{"compound": "a single Ti adatom on Al(111) under 1.5% of biaxial tension", "method": "r²SCAN+rVV10", "energy change on exchange with a surface atom [eV]": -1.881}
{"compound": "Mg monomer on Cu(110)", "method": "r²SCAN+rVV10", "energy change on exchange with a surface atom [eV]": 0.056}